DFT results

H2S on the fluorinated α-Al2O3 (0001) face with 5.1 on-top F and 5.1 bridging F per square nanometre, non-dissociative adsorption, θ = 0.73 nm⁻² by r2SCAN+rVV10 => net Bader charge on the adsorbate 0.07 e, vacuum level shift on adsorption -0.85 eV
HBr on F-functionalized α-cristobalite SiO2(101) (4.9 F per nm²), non-dissociative adsorption, θ = 0.61 nm⁻² by r2SCAN+rVV10 => net Bader charge on the adsorbate 0.02 e, vacuum level shift on adsorption -0.02 eV